Calculated properties

compound	space group	method	mean specific surface energy of the Wulff polyhedron [J/m^2]	Wulff area fraction of the main facet family [%]	equilibrium morphology flatness	elongation of the crystal's equilibrium form	sphericity of the equilibrium crystal shape	E_f of a 5 nm nanoparticle [eV per atom]
hexagonal KGaW6Te6	P-6, #174	r2SCAN meta-GGA	0.16	93	1	8.46	0.61	-0.157
tetragonal Rh3Si	I4/mcm, #140	r2SCAN meta-GGA	2.18	37	1	1	0.97	-0.291